Computed values

| Crystal | System | Method | Remark | Bader charge on Ge at the site of attack [e] | Bader charge of the leaving selenium [e] |
|---|---|---|---|---|---|
| amorphous GeSe | reaction Ge-Se + NH3 → Ge-NH2 + H-Se of one molecule with one Ge-Se bond, at one 2.4 Å bond picked as typical, with the attacked Ge bonded to 4 Se, and the leaving Se to 2 Ge at an angle of 98° to the bond, before the molecule comes | r2SCAN+rVV10 | a learned potential made the glass | 0.94 | -0.54 |